Task: estimate the GGA-PBEsol result for Cd3SeSn2Te4 (I4mm).
Answer: V/N 28 Å³ per atom

Q: What does SevenNet-l3i5 (machine-learned potential) give for GaMoY (P4/nmm) (remark: doubtful: it relaxed to a cell whose proportions differ from the given one's by over 8%)?
A: The Hill-averaged shear modulus GH is 33.60 GPa, the E_VRH is 91.33 GPa, the C11 is 129.9 GPa, the C12 is 103.6 GPa, the C13 is 83.62 GPa and the C33 is 172.5 GPa.

Q: What does DFT-LDA give for KNaTe2Zn (I-4m2)?
A: The V/N is 29 Å³ per atom.

Task: estimate the AM05 result for As4HgPb2Zn (I-4).
Answer: N(E) within ~0.2 eV of EF 0.108 states/eV per atom

Task: estimate the HSE06+D3(BJ) result for Se8Sn3Ti (P2/m) (+1.2% uniaxial deformation along [100]).
Answer: V/N 24 Å³ per atom

Task: estimate the PBEsol+DMFT result for MnPt8 (I4/mmm).
Answer: max. long-lived d moment (PM state) 3.955 μB and instantaneous d-shell moment (maximum over sites) 4.060 μB

Task: estimate the HSE06 hybrid DFT result for Ba4BrHN2 (R-3m) (-1.5% (0001) biaxial strain).
Answer: theoretical bandgap 2.0 eV

Task: estimate the HSE06 hybrid DFT result for OPScSe2Te (P1).
Answer: conduction-band effective mass 0.91 mₑ

Q: What does r2SCAN meta-GGA give for BiCaIO2 (I4mm) (keeping the PbBiO2I lattice)?
A: The onset energy of strong light absorption (abs. coeff. 10/μm) is 3.234 eV, the spectral reflectance at 589 nm is 17.31 %, the index of refraction at 589 nm is 2.425, the extinction coefficient at 589 nm is 0.000, the index of refraction at 193 nm is 2.402 and the extinction coefficient at 193 nm is 1.734.

Task: estimate the MACE-MPA-0 (machine-learned potential) result for MnSi2W5 (P-4m2).
Answer: K0 262 GPa

Task: estimate the HSE06 hybrid DFT result for HgMgSe4Zn2 (P-4m2).
Answer: theoretical minimum direct energy gap 1.659 eV

Q: What does MACE-MPA-0 (machine-learned potential) give for CuHgLiS4Sn (I-4)?
A: The Hill-averaged shear modulus GH is 18.23 GPa, the E_VRH is 48.00 GPa, the C11 is 58.98 GPa, the C12 is 40.74 GPa, the C13 is 35.51 GPa and the C33 is 52.82 GPa.